Simulation summary

[HSE06 on r²SCAN geometries] InGaZnO₄ in the amorphous phase, O atom (bonded to 2 Ga and 1 Zn; 1.68 Å from the defect) at interstitial H (charge -1; as a hydroxyl; nearest metals Zn at 2.6 Å, Ga at 2.7 Å, In at 2.7 Å, Zn at 2.8 Å and Ga at 2.8 Å) (remark: such values missed their lab check; a learned potential made the glass; metals trap two of the electrons, and in HSE06 such forms are almost never as stable as charge +1): ¹⁷O quadrupolar coupling constant C_Q = 4.10 MHz